DFT results

| crystal | space group | case | theory | remark | maximum zone-center phonon frequency (no LO-TO splitting) [1/cm] |
|---|---|---|---|---|---|
| rhombohedral KNCO | R3m | - | optB88-vdW | without LO-TO splitting | 2151 |
| monoclinic Bi2Ag2Ba2Se3S3 | Pm | - | MACE-MPA-0 (machine-learned potential) | without LO-TO splitting | 234 |
| tetragonal RuNi4Al5 intermetallic | P4/mmm | - | SevenNet-l3i5 (machine-learned potential) | without LO-TO splitting | 342 |
| VAu5As | P4/mmm | - | DFT (PBEsol) | not the ground state; without LO-TO splitting | 190 |
| cubic Ag6PO5Br | F-43m | - | DFT (PBEsol) | without LO-TO splitting | 943 |
| ZnTiF6 | Fm-3m | - | AM05 | without LO-TO splitting | 670 |
| trigonal titanium indium nitride (Ti6In2N) | P-3m1 | - | DFT (PBEsol) | without LO-TO splitting | 575 |
| tetragonal Hf2FeZn intermetallic | P4/mmm | - | PET-OMat-S (machine-learned potential) | without LO-TO splitting | 177 |
| Lu2Fe17 | R-3m | - | MACE-MPA-0 (machine-learned potential) | without LO-TO splitting | 256 |
| tetragonal Dy4SiSe3 | I4/mmm | - | PET-OMat-S (machine-learned potential) | without LO-TO splitting | 313 |
| tetragonal Hf5Fe4Cu intermetallic | P4/mmm | - | PET-OMat-S (machine-learned potential) | without LO-TO splitting | 235 |
| Ti2WCr3 | P4/mmm | - | MACE-MPA-0 (machine-learned potential) | without LO-TO splitting | 287 |
| tetragonal Ti8Cr intermetallic | I4/mmm | - | PET-OMat-S (machine-learned potential) | without LO-TO splitting | 240 |
| orthorhombic LaCoIr intermetallic | Imma | - | DFT (r2SCAN) | without LO-TO splitting | 203 |
| ScLuZr6 | P-6m2 | - | PET-OMat-S (machine-learned potential) | without LO-TO splitting | 182 |
| L12 Al3Ti | - | -3% axial strain along [110] at fixed cross-section | EAM (force field) | without LO-TO splitting | 437 |